DFT results

| formula | symmetry | functional | result |
|---|---|---|---|
| Zn5In2Te8 | I-4m2 | r²SCAN+rVV10 | mean net atomic charge of Zn from Bader analysis 0.58 e; mean net atomic charge of In from Bader analysis 0.82 e; mean net atomic charge of Te from Bader analysis -0.57 e |
| C18H15NO3 | P-1 | r²SCAN+rVV10 | mean net atomic charge of C from Bader analysis 0.19 e; mean net atomic charge of H from Bader analysis 0.10 e; mean net atomic charge of O from Bader analysis -1.21 e; mean net atomic charge of N from Bader analysis -1.31 e |